We ran HSE06 hybrid DFT on NbNiGe2 (P4/nmm) (remark: doubtful: it includes the strain energy of another functional's geometry) and found that its ΔHf is -0.44 eV atom⁻¹.
When HfSc2Mg (R-3m) is calculated with HSE06 hybrid DFT (remark: doubtful: it includes the strain energy of another functional's geometry), the ΔHf is 0.01 eV atom⁻¹.
When BaPtAl2 (R3m) is calculated with rev-vdW-DF2 (remark: doubtful: it includes the strain energy of another functional's geometry), the ΔHf is -0.71 eV atom⁻¹.
When IrYCa (F-43m) is calculated with PET-MAD-S 1.6+D3(BJ) (machine-learned potential), the ΔHf is -0.46 eV atom⁻¹.